Computed values

Within rev-vdW-DF2, the surface reaction SiHCl2_ads → SiHCl_ads + Cl_ads on single-crystal Rh(100) (remark: not checked against measurements) is found to have a reaction energy with each species adsorbed separately of -0.86 eV.